{"formula": "CaScTiPt2", "sg": "I-4m2", "case": "(100) surface, 13.1 Å film", "xc": "DFT-r2SCAN", "electron work function [eV]": 3.38}
{"formula": "Hf4FeSi (101) surface", "sg": "P4/mcc, No. 124", "case": "4.1 Å thin film", "xc": "DFT-HSE06", "electronic DOS in a window of about ±0.2 eV centered on the Fermi energy [states/eV per atom]": 0.633}
{"formula": "Ga3Al3As2Sb4", "sg": "Pmm2", "case": "Si substituting for As, 1 in 8", "xc": "r²SCAN+D4", "remark": "doubtful", "substitution energy [eV]": 1.48}
{"formula": "Ga4N2PAs (010) surface", "sg": "Cm, No. 8", "case": "8.8 Å thin film", "xc": "DFT-PBEsol", "specific surface energy [J/m2]": 0.23}
{"formula": "delafossite PdCoO2 (11-20) surface", "case": "5.6 Å thin film", "xc": "DFT-PBEsol", "net spin moment [μB per atom]": 0.22}
{"formula": "MgAg2SiTe4", "sg": "I-42m", "xc": "PET-OMAD-S (machine-learned potential)", "lowest optical phonon frequency at Γ (imaginary shown as negative) [cm^-1]": 33.78}
{"formula": "Rb2SrSn2Se4 (010) surface", "sg": "C2/m, No. 12", "case": "8.4 Å thin film", "xc": "DFT-r2SCAN", "EA [eV]": 2.68}
{"formula": "Nb3Te2", "sg": "I4/mmm, No. 139", "case": "neutral Va_Nb defect (9-fold site), 25-atom supercell", "xc": "HSE06+D3(BJ)", "electronic DOS in a window of about ±0.4 eV centered on the Fermi energy [states/eV per atom]": 0.422}